First-principles data

1. an extra Ir atom in amorphous InGaZnO4, charge -1, mean over cells' lowest sites: r²SCAN (remark: this method missed its lab check; a learned potential made the glass; charge or spin leaves the guest in some cells) distance from Ir to its nearest atom 2.02 Å